| crystal | symmetry | method | result |
|---|---|---|---|
| ScSb3Se2Te4 | R3m | MACE-MPA-0+D3(BJ) (machine-learned potential) | B<sub>0</sub> 33 GPa |
| GeSi<sub>13</sub> | R3, no. 146 | HSE03 | theoretical bandgap energy 0.99 eV |